Simulation summary

PBEsol on r2SCAN geometries gives one impact of a neutral 50 eV Ar atom on Si(100)-(2×1):F with one F per dimer Si atom (incident at 55° from the normal, on a line that passes 1.84 Å from F 1.5 Å above the top and 1.23 Å from F 1.5 Å above the top, slab at 0 K) (remark: not checked against measurements; one trajectory, not a mean) an E(relaxed slab) + E(departed species at rest) − E(initial slab) − E(free projectile) of 9.24 eV.